- Si(110) with H termination away from the reaction site, reaction H2Se(g) → SeH* + H* (dissociative adsorption) at two bonded surface atoms (bare Si and bare Si), 1.25 nm² surface cell: RPBE//r2SCAN+rVV10 (remark: r2SCAN+rVV10 missed its lab check on barriers) activation barrier (from the adsorbed state) 0.04 eV, transition-state energy (relative to the separated reactants) -0.21 eV, reverse barrier 1.94 eV
- SiO2(101) (α-cristobalite, 4.9 single silanols/nm²), reaction O-SiHCl2* + NH2 → O-SiCl2* + NH3 (hydrogen abstraction by a radical; following O-H* + SiHCl3 → O-SiHCl2* + HCl; the grafted Si is bonded to one O of the surface), 1.63 nm² supercell: HSE06-D3(BJ)//r2SCAN+rVV10 (remark: not checked against measurements; depends by tenths of an eV on whether the radical is hydrogen-bonded; depends on whether the radical takes a hydrogen bond) activation barrier (from the adsorbed state) 0.10 eV, transition-state energy (relative to the separated reactants) 0.04 eV, reverse barrier (from the adsorbed products) 0.95 eV, overall barrier (largest rise from any state to a later one, desorption included) 0.10 eV